First-principles data

RPBE run on near-interface Ge dangling bond with three O back-bonds at GeO2/Ge(001), 3.7 Å into the amorphous GeO2 from interface 2, total charge 0, reaction: Ge• + H2O → Ge-OH + H (remark: one path at one site in one model; the released atom ends up bonded, not free; not checked against measurements) finished: energy of the transition state relative to the neutral dangling bond alone and H2O in the gas = 2.11 eV, energy of the final state relative to the neutral dangling bond alone and H2O in the gas = 0.55 eV
HISS run on a Si dangling bond (backed by three O) near the interface of SiO2 on Si(001) (model 3), 3.6 Å into the amorphous SiO2 from interface 2, total charge 0, reaction: Si• + H2O → Si-OH + H (remark: one path at one site in one model; the bonds that change differ from those named; not checked against measurements) finished: energy of the transition state relative to the neutral dangling bond alone and H2O in the gas = 0.34 eV
r2SCAN meta-GGA run on a Ga dangling bond (backed by three As) near the interface of HfO2 on GaAs(110), 1.0 Å into the GaAs from interface 2, the lower (110) face of GaAs against HfO2, total charge 0, reaction: Ga• + H2O → Ga-OH + H (remark: one path at one site in one model; the released atom ends up bonded, not free; not checked against measurements) finished: energy of the transition state relative to the neutral dangling bond alone and H2O in the gas = 0.35 eV, energy of the final state relative to the neutral dangling bond alone and H2O in the gas = -0.52 eV
r2SCAN meta-GGA run on Si dangling bond bonded to two Si atoms and one Ge atom near the SiO2/strained Si0.75Ge0.25(110) interface, Si0.75Ge0.25 at the in-plane lattice constant of Si, 0.8 Å into the Si0.75Ge0.25 from interface 2, total charge 0, reaction: Si• + H2O → Si-OH + H (remark: one path at one site in one model; the bonds that change differ from those named; the released atom ends up bonded, not free; not checked against measurements) finished: energy of the transition state relative to the neutral dangling bond alone and H2O in the gas = 0.88 eV, energy of the final state relative to the neutral dangling bond alone and H2O in the gas = 0.43 eV
r2SCAN meta-GGA run on a Si dangling bond (backed by three Si) near the interface of HfO2 on Si(001), 0.7 Å into the Si from interface 2, the lower (001) face of Si against HfO2, total charge 0, reaction: Si• + H2O → Si-OH + H (remark: one path at one site in one model; the bonds that change differ from those named; the released atom ends up bonded, not free; only one step of a longer route, starting from an intermediate; not checked against measurements) finished: energy of the transition state relative to the neutral dangling bond alone and H2O in the gas = -0.63 eV, energy of the final state relative to the neutral dangling bond alone and H2O in the gas = -2.32 eV